Computed values

We ran LDA on Al3GaSb4 [P-43m] and found that its formation energy referenced to the F-43m phases of AlSb and GaSb is 2.643 meV/atom.